| Crystal | Case | Method | Remark | Transition level above valence band of amorphous SiO2 (-1/-2) [eV] | Transition level below conduction band of amorphous SiO2 (-1/-2) [eV] |
|---|---|---|---|---|---|
| V_C near the nitrided SiO2/4H-SiC interface on the polar faces | 5.8 Å into the 4H-SiC from interface 2, the C face, (000-1), of 4H-SiC against nitrided SiO2, at a site bonded to 4 Si | DFT-HSE06 | one site in one model; a metastable level; this method missed its lab check | 5.09 | 2.38 |